formula & symmetry & method & result \\
\hline
ZnAu2MgLa & I-4m2 & r2SCAN & average Bader volume per La atom 22.6 Å³; average Bader volume per Mg atom 6.5 Å³; average Bader volume per Au atom 30.6 Å³; average Bader volume per Zn atom 18.4 Å³ \\
MoTaS4 & Cmm2 & r2SCAN+rVV10 & pressure coefficient of the band gap dE_g/dP -42.9 meV/GPa; calculated band gap volume deformation potential 1.62 eV; calculated direct-gap volume deformation potential a_V 1.00 eV; fractional change in magnetic moment per fractional change in volume 2.55; bulk modulus under hydrostatic loading 37.7 GPa \\
Sr2CoO4 & I4/mmm & HSE06 & calculated E_g (one spin channel) 2.36 eV \\
V2HfCaO8 & I-4m2 & r2SCAN + SOC & spin splitting ΔE_VB 0.00 meV; SOC-induced conduction-band spin splitting 0.00 meV \\
Ni4MgLa2Ge3 & P-4m2 & r2SCAN & interband ε_2 at 3 eV 9.6; interband ε_2 at 5 eV 7.9 \\
NpTlF5 & Immm & r2SCAN & average volume per atom 24.3 Å³ per atom \\
ZnIr4Sr2Sb3 & P-4m2 & r2SCAN & electronic density of states at the Fermi level N(E_F) 0.57 per eV per atom \\
RhTe2 & C2/m & r2SCAN & volume-specific absorption cross-section σ_abs/V of a small sphere in H₂O (400–700 nm) 10 μm²/μm³; volume-specific absorption cross-section σ_abs/V of a small sphere in H₂O (700–1350 nm) 3.5 μm²/μm³ \\
NaPdPb & Fmmm & r2SCAN & absolute value of eQV_zz/h at the palladium nucleus 111 MHz; frequency of the uppermost Pd NQR line 31.0 MHz; principal EFG component V_zz at the Pb site -37.0 ×10²¹ V/m²; asymmetry parameter η of the Pb EFG tensor 0.37 \\
Mn2AgK3Cl9 & P-3m1 & r2SCAN & mean local plus induced spin moment per Mn atom 4.49 μB \\
K2CdZnF6 & Fm-3m & r2SCAN & average QTAIM charge of K 0.91 e; average QTAIM charge of Cd 1.49 e; average QTAIM charge of Zn 1.52 e; average QTAIM charge of F -0.80 e \\
Pd9NbSb2 & P4/mmm & r2SCAN & resistivity × MFP, worst axis 21.9 ×10⁻¹⁶ Ω m² \\